Simulation summary

We ran r²SCAN on Bi8In3Nb4WO28 (P1) and found that its magnetic moment is 0.00 μB per atom.
We ran r²SCAN on W2AlC (P63/mmc) and found that its magnetic moment is 0.00 μB per atom.
When Sn6SiO8 (P6_3mc) is calculated with r²SCAN, the magnetic moment is 0.00 μB per atom.
When BaZnS2 (Pnma) is calculated with r²SCAN, the magnetic moment is 0.00 μB per atom.
When MoPt2-type VNi2 is calculated with r2SCAN+rVV10, the magnetic moment is 0.00 μB per atom.
We ran r²SCAN on TlMo3Se3 (P6_3/m) and found that its magnetic moment is 0.00 μB per atom.
We ran PBEsol on Sm3SbO7 (Cmcm) (remark: 4f moments left out) and found that its magnetic moment is 0.00 μB per atom.
When Sr3Cu2Sc2O5S2 (I4/mmm) is calculated with PBE0, the magnetic moment is 0.00 μB per atom.
We ran r²SCAN on La2Ni4GaSi3 (P-4m2) and found that its magnetic moment is 0.00 μB per atom.
When BiCu3Se4 (I-42m) is calculated with r2SCAN+rVV10, the magnetic moment is 0.00 μB per atom.
When La23FeAl72 (P-6m2) is calculated with r²SCAN (remark: the magnetic order is undecided), the magnetic moment is 0.04 μB per atom.
When NaZnAs (P4/nmm) is calculated with r2SCANh, the magnetic moment is 0.00 μB per atom.
When ZrNbCo4 (F-43m) is calculated with r²SCAN, the magnetic moment is 0.89 μB per atom.
We ran r²SCAN on Tb4Zn5Ge6 (Cmc2_1) (remark: 4f moments left out) and found that its magnetic moment is 0.00 μB per atom.
We ran r2SCAN+rVV10 on MgSnBi2 (I-42d) and found that its magnetic moment is 0.00 μB per atom.
We ran r²SCAN on NiRh3 (I4/mmm) and found that its magnetic moment is 0.44 μB per atom.
When Ti4SiC2 (Cmcm) is calculated with r²SCAN, the magnetic moment is 0.00 μB per atom.
We ran r²SCAN on Mg2ZnS3 (Cc) and found that its magnetic moment is 0.00 μB per atom.
We ran r2SCAN+rVV10 on In3AsSe6 (Pm) and found that its magnetic moment is 0.00 μB per atom.
We ran r²SCAN on Bi3SbTe6 (R3m) and found that its magnetic moment is 0.00 μB per atom.
When TaMo3Ga2C2 (P3m1) is calculated with r²SCAN, the magnetic moment is 0.00 μB per atom.
We ran r2SCAN+rVV10 on TlSeS2 (P1) and found that its magnetic moment is 0.00 μB per atom.
When 1T-MoS2 (P-3m1) is calculated with optB86b-vdW, the magnetic moment is 0.00 μB per atom.
We ran r²SCAN on Li2MgAl5 (I4/mmm) and found that its magnetic moment is 0.00 μB per atom.
We ran r2SCAN+rVV10 on Ti2Zn3Al3 (Pmmm) and found that its magnetic moment is 0.00 μB per atom.
When Ruddlesden–Popper Sr3Ru2O7 (Ccce) is calculated with r²SCAN (remark: the magnetic order is undecided), the magnetic moment is 0.33 μB per atom.
When Bi4GeS7 (P-3m1) is calculated with vdW-DF-cx, the magnetic moment is 0.00 μB per atom.
We ran HSE06 on Y3BiO6 (R-3) and found that its magnetic moment is 0.00 μB per atom.
We ran r²SCAN on A15 Mo3Si and found that its magnetic moment is 0.00 μB per atom.
When Tl3AsO4 (P63) is calculated with r2SCAN+rVV10, the magnetic moment is 0.00 μB per atom.
When MoGaSi (Cmcm) is calculated with r²SCAN, the magnetic moment is 0.00 μB per atom.
When FePd6 (R-3m) is calculated with r²SCAN (remark: the magnetic order is undecided), the magnetic moment is 0.68 μB per atom.